{"formula": "amorphous SiO2 with 4.1 F per nm²", "case": "reaction MoOCl4 → MoOCl3* + Cl*, 1.45 nm² cell, gas at 10 Pa", "xc": "transition-state theory on ωB97M-V//r2SCAN+rVV10", "remark": "r2SCAN+rVV10 missed its lab check on sticking probabilities; one patch of a glass that a learned potential made; the slab has a lower form; with estimated vibrations", "log10 of the net rate per site in s⁻¹, ignoring competing reactions (150 °C)": -24.7, "log10 of the net rate per site in s⁻¹, ignoring competing reactions (250 °C)": -20.2, "log10 of the net rate per site in s⁻¹, ignoring competing reactions (350 °C)": -17.1, "log10 of the net rate per site in s⁻¹, ignoring competing reactions (450 °C)": -14.8}
{"formula": "bare TiN(100)", "case": "bis(ethylcyclopentadienyl)ruthenium adsorbed on a full inhibitor layer of (dimethylamino)dimethyl(octyl)silane (bound by SiMe2(nOct)(NMe2) → SiC12H28N* + ½ H2; 1.1 per nm²), less one molecule per cell,, 1.78 nm² cell", "xc": "transition-state theory on rev-vdW-DF2//r2SCAN+rVV10", "remark": "not checked against measurements; its electronic state is in doubt; with estimated vibrations", "Arrhenius activation energy of molecular desorption (250 °C) [eV]": 0.98, "log10 of the rate constant of molecular desorption in s⁻¹ (150 °C)": 6.6, "log10 of the rate constant of molecular desorption in s⁻¹ (250 °C)": 8.8, "log10 of the rate constant of molecular desorption in s⁻¹ (350 °C)": 10.3}
{"formula": "amorphous InGaZnO4 with 6.9 OH per nm²", "case": "reaction O-H* + MoOCl4 → O-MoOCl3* + HCl, 1.16 nm² cell, gas at 10 Pa", "xc": "transition-state theory on HSE06-D3(BJ)//r2SCAN+rVV10", "remark": "r2SCAN+rVV10 missed its lab check on sticking probabilities; a higher saddle may lie on the way; an unconfirmed saddle; from a constrained structure, not a true saddle; one patch of a glass that a learned potential made; the slab has a lower form; with estimated vibrations", "log10 of the reaction probability per collision (250 °C)": 0.0}
{"formula": "a-HfO2 with a surface OH coverage of 6.7 per nm²", "case": "reaction [C2H3O2]* + HfCp(OMe)3 → OMe* + [C2H3O2]Hf(C5H5)(OMe)2* (HfCp(OMe)3 = (cyclopentadienyl)trimethoxohafnium) at a full inhibitor layer of acetic acid (bound by AcOH + OH* → C2H3O2* + H2O; 6.7 per nm²), less one molecule per cell,, 1.19 nm² cell, gas at 10 Pa", "xc": "transition-state theory on r2SCAN+rVV10", "remark": "not checked against measurements; a higher saddle may lie on the way; an unconfirmed saddle; one patch of a glass that a learned potential made; with estimated vibrations", "log10 of the prefactor of the reaction from the adsorbed state in s⁻¹ (250 °C)": 7.0, "log10 of the rate constant of the reaction from the adsorbed state in s⁻¹ (250 °C)": -4.4}
{"formula": "hydroxylated monoclinic ZrO2(-111), with 4.5 bridging OH per nm², carrying the product of O-H* + RuCpEt(CO)2 → O-RuEt(CO)2* + CpH", "case": "reaction RuEt(CO)2* + H2 → RuH(CO)2* + C2H6, 1.33 nm² cell, gas at 10 Pa", "xc": "transition-state theory on HSE06-D3(BJ)//r2SCAN+rVV10", "remark": "not checked against measurements; the reference surface relaxed to a lower form", "Arrhenius activation energy of desorption of the gaseous product (250 °C) [eV]": 0.30, "log10 of the rate constant of desorption of the gaseous product in s⁻¹ (250 °C)": 11.3}
{"formula": "SiC (4H polytype, (0001) surface, one OH bound to each top Si)", "case": "reaction O-H* + HfCp(NMe2)3 → O-Hf(C5H5)(NMe2)2* + HNMe2 (HfCp(NMe2)3 = (cyclopentadienyl)tris(dimethylamido)hafnium), 0.98 nm² cell", "xc": "rev-vdW-DF2//r2SCAN+rVV10", "remark": "not checked against measurements; on the hexagonally stacked one of this polytype's two terraces", "reaction energy (from the separated reactants to the separated products) [eV]": -0.65, "reaction energy (from the separated reactants to the separated products, with the surface annealed) [eV]": -0.76}
{"formula": "clean copper (111) surface", "case": "reaction Ru(EtCp)2 → C14H17Ru* + H* (by C-H scission; Ru(EtCp)2 = bis(ethylcyclopentadienyl)ruthenium) at a full inhibitor layer of 1,3-diisopropylimidazol-2-ylidene (bound by IiPr → IiPr*; 1.3 per nm²), 1.48 nm² cell, gas at 10 Pa", "xc": "transition-state theory on rev-vdW-DF2//r2SCAN+rVV10", "remark": "not checked against measurements; with estimated vibrations", "Arrhenius activation energy of the reaction from the adsorbed state (250 °C) [eV]": 2.16, "log10 of the rate constant of the reaction from the adsorbed state in s⁻¹ (250 °C)": -7.0, "log10 of the reverse rate constant in s⁻¹ (250 °C)": 7.3, "log10 of the reaction probability per collision (250 °C)": -19.8}
{"formula": "clean c-TaN(100), distorted", "case": "pentakis(dimethylamido)tantalum adsorbed on a full inhibitor layer of aniline (bound by aniline → C6H6N* + ½ H2; 3.9 per nm²), less one molecule per cell,, 1.54 nm² cell, gas at 10 Pa", "xc": "transition-state theory on optB88-vdW//r2SCAN+rVV10", "remark": "not checked against measurements; its electronic state is in doubt; the ideal slab's distortion is peculiar to this cell; with estimated vibrations", "log10 of the equilibrium fractional coverage by the intact molecule, ignoring reactions (250 °C)": -4.2}
{"formula": "clean NiAl(110) surface", "case": "reaction [C6H6N]* + MoO2Cl2 → Cl* + [C6H6N]MoO2Cl at a full inhibitor layer of aniline (bound by aniline → C6H6N* + ½ H2; 4.3 per nm²), 0.92 nm² cell, gas at 10 Pa", "xc": "transition-state theory on rev-vdW-DF2//r2SCAN+rVV10", "remark": "not checked against measurements; from a constrained structure, not a true saddle; the top may be a constrained point on the way into the layer; with estimated vibrations", "log10 of the rate constant of the reaction from the adsorbed state in s⁻¹ (400 °C)": 0.4}
{"formula": "a-Al2O3 with a surface OH coverage of 7.2 per nm²", "case": "reaction [C6H5N]H* + ZnEt2 → [C6H5N]ZnEt* + C2H6 (ZnEt2 = diethylzinc) at a full inhibitor layer of aniline (bound by aniline + OH* → C6H6N* + H2O; 4.5 per nm²), less one molecule per cell,, 1.11 nm² cell", "xc": "HSE06-D3(BJ)//r2SCAN+rVV10", "remark": "not checked against measurements; an unconfirmed saddle; one patch of a glass that a learned potential made; the slab has a lower form", "transition-state energy (relative to the separated reactants) [eV]": 0.87}
{"formula": "AlN(0001), with NH2 on three in four of the top Al atoms and NH3 on the rest, carrying the product of N-H* + Mo(NMe2)4 → N-Mo(NMe2)3* + HNMe2", "case": "H2 adsorbed, 1.00 nm² cell, gas at 10 Pa", "xc": "transition-state theory on HSE06-D3(BJ)//r2SCAN+rVV10", "remark": "not checked against measurements; the polar slab has an unscreened field; the precursor's own reaction is doubtful; the reference surface relaxed to a lower form", "log10 of the equilibrium fractional coverage by the intact molecule, ignoring reactions (250 °C)": -7.1}
{"formula": "(110) face of tungsten with a half monolayer of atomic oxygen adsorbed in threefold hollow positions (2×1 periodicity)", "case": "reaction Ru(EtCp)2 → C14H17Ru* + H* (by C-H scission, on the surface's metal atoms; Ru(EtCp)2 = bis(ethylcyclopentadienyl)ruthenium), 1.13 nm² cell", "xc": "optB88-vdW//r2SCAN+rVV10", "remark": "not checked against measurements", "reaction energy (from the separated reactants to the adsorbed products) [eV]": -1.26}
{"formula": "amorphous WO3 with 4.1 OH per nm² (a model of tungsten's native oxide), carrying the product of O-H* + RuCp2 → O-Ru(C5H5)* + CpH", "case": "H2 adsorbed, 1.46 nm² cell, gas at 10 Pa", "xc": "transition-state theory on rev-vdW-DF2//r2SCAN+rVV10", "remark": "not checked against measurements; one patch of a glass that a learned potential made; the precursor's own reaction is doubtful", "log10 of the equilibrium fractional coverage by the intact molecule, ignoring reactions (250 °C)": -7.0}
{"formula": "hydroxylated rutile SnO2(110), with 4.7 terminal OH and 4.7 bridging OH per nm²", "case": "RuO4 adsorbed, 1.29 nm² cell", "xc": "transition-state theory on HSE06-D3(BJ)//r2SCAN+rVV10", "remark": "not checked against measurements; sensitive to the slab's thickness", "Arrhenius activation energy of molecular desorption (250 °C) [eV]": 0.41, "log10 of the rate constant of molecular desorption in s⁻¹ (150 °C)": 10.4, "log10 of the rate constant of molecular desorption in s⁻¹ (250 °C)": 11.4, "log10 of the rate constant of molecular desorption in s⁻¹ (350 °C)": 12.0, "log10 of the rate constant of molecular desorption in s⁻¹ (450 °C)": 12.4}
{"formula": "hydroxyl-covered wurtzite ZnO(0001) (bridging OH coverage 5.6 nm⁻²)", "case": "bis(ethylcyclopentadienyl)ruthenium adsorbed, 1.08 nm² cell", "xc": "transition-state theory on r2SCAN+rVV10", "remark": "not checked against measurements; the polar slab has an unscreened field", "Arrhenius activation energy of molecular desorption (250 °C) [eV]": 1.06, "log10 of the prefactor of molecular desorption in s⁻¹ (250 °C)": 17.7, "log10 of the rate constant of molecular desorption in s⁻¹ (150 °C)": 5.0, "log10 of the rate constant of molecular desorption in s⁻¹ (250 °C)": 7.5, "log10 of the rate constant of molecular desorption in s⁻¹ (350 °C)": 9.1, "log10 of the rate constant of molecular desorption in s⁻¹ (450 °C)": 10.2}
{"formula": "Si0.5Ge0.5(100), with OH on each dimer's Si and H on its Ge, on alternate sides of the row", "case": "reaction O-H* + MoO2Cl2 → O-MoO2Cl* + HCl, 1.22 nm² cell, gas at 10 Pa", "xc": "transition-state theory on optB88-vdW//r2SCAN+rVV10", "remark": "r2SCAN+rVV10 missed its lab check on sticking probabilities; a lower, reacted state exists; one random arrangement of the alloy", "Arrhenius activation energy of the reaction from the adsorbed state (250 °C) [eV]": 0.48, "log10 of the rate constant of the reaction from the adsorbed state in s⁻¹ (250 °C)": 8.0, "log10 of the reverse rate constant in s⁻¹ (250 °C)": 9.5, "log10 of the reaction probability per collision (250 °C)": -1.8}
{"formula": "bare Ru(0001)", "case": "reaction HfCl4 → HfCl3* + Cl* at a full inhibitor layer of 1,3-diisopropylimidazol-2-ylidene (bound by IiPr → C9H15N2* + ½ H2; 1.9 per nm²), 1.57 nm² cell, gas at 10 Pa", "xc": "transition-state theory on r2SCAN+rVV10", "remark": "not checked against measurements; an unconfirmed saddle; the inhibitors move aside, over an unknown barrier; with estimated vibrations", "Arrhenius activation energy of the reaction from the adsorbed state (250 °C) [eV]": 1.15, "log10 of the prefactor of the reaction from the adsorbed state in s⁻¹ (250 °C)": 12.0, "log10 of the rate constant of the reaction from the adsorbed state in s⁻¹ (250 °C)": 0.9, "log10 of the reverse rate constant in s⁻¹ (250 °C)": -2.8, "log10 of the reaction probability per collision (250 °C)": -11.9}
{"formula": "amorphous Si3N4 surface with 4.3 NH2 nm⁻² and 4.3 NH nm⁻²", "case": "H2O adsorbed on a full inhibitor layer of butyltrihydroxysilane (bound by Si(nBu)(OH)3 + NH2* → SiC4H11O3* + NH3; 3.4 per nm²), 1.16 nm² cell", "xc": "r2SCAN+rVV10", "remark": "one patch of a glass that a learned potential made; the slab has a lower form", "shortest distance from the molecule's O to the surface's H [Å]": 1.67, "shortest distance from the molecule's H to the surface's N [Å]": 1.76, "elongation of the molecule's most stretched O-H bond on adsorption [%]": 4, "net Bader charge of the adsorbed molecule [e]": -0.02}
{"formula": "disordered RuO2 layer on Ru(0001), with 3.8 OH per nm² (a model of ruthenium's native oxide), carrying the product of O-H* + MoOF4 → O-MoOF3* + HF", "case": "reaction MoOF3* + H2 → MoHF3(OH)*, 1.57 nm² cell", "xc": "r2SCAN+rVV10", "remark": "one patch of a glass that a learned potential made", "H-O distance at the transition state (a bond that the reaction forms) [Å]": 1.20, "Mo-H distance at the transition state (a bond that the reaction forms) [Å]": 1.92, "H-H distance at the transition state (a bond that the reaction breaks) [Å]": 1.10, "lower bound on the transition state's imaginary frequency [cm-1]": 1551}
{"formula": "clean molybdenum (110) surface", "case": "MoF6 adsorbed on a full inhibitor layer of (dimethylamino)trimethylsilane (bound by SiMe3(NMe2) → SiC5H14N* + ½ H2; 2.0 per nm²), 1.54 nm² cell", "xc": "transition-state theory on optB88-vdW//r2SCAN+rVV10", "remark": "not checked against measurements; with estimated vibrations", "Arrhenius activation energy of molecular desorption (400 °C) [eV]": 2.20, "log10 of the rate constant of molecular desorption in s⁻¹ (250 °C)": -5.0, "log10 of the rate constant of molecular desorption in s⁻¹ (400 °C)": -0.2, "log10 of the rate constant of molecular desorption in s⁻¹ (550 °C)": 2.8}
{"formula": "dimerized Si(100)-(2×1) slab bearing one OH per dimer along one side of the row and one H per dimer along the other", "case": "HfCl4 adsorbed on a full inhibitor layer of (dimethylamino)trimethylsilane (bound by SiMe3(NMe2) + H* → SiC3H9* + C2H7N; 3.4 per nm²), less one molecule per cell,, 1.18 nm² cell", "xc": "r2SCAN+rVV10", "remark": "not checked against measurements", "molecular adsorption energy (negative if bound) [eV]": -0.99}
{"formula": "clean platinum (111) surface", "case": "reaction Ru(EtCp)(dmpd) → C14H19Ru* + H* (by C-H scission; Ru(EtCp)(dmpd) = (2,4-dimethylpentadienyl)(ethylcyclopentadienyl)ruthenium), 1.07 nm² cell", "xc": "rev-vdW-DF2//r2SCAN+rVV10", "remark": "not checked against measurements; its electronic state is in doubt", "reaction energy (from the separated reactants to the adsorbed products, with the surface annealed) [eV]": -2.35}
{"formula": "amorphous Si2N2O with 1.7 NH2, 3.4 OH and 3.4 NH per nm²", "case": "tetrakis(tert-butoxo)hafnium adsorbed, 1.18 nm² cell, gas at 10 Pa", "xc": "transition-state theory on ωB97M-V//r2SCAN+rVV10", "remark": "not checked against measurements; a lower, reacted state exists; crowded by its periodic images; one patch of a glass that a learned potential made; the slab has a lower form", "log10 of the equilibrium fractional coverage by the intact molecule, ignoring reactions (250 °C)": -5.1}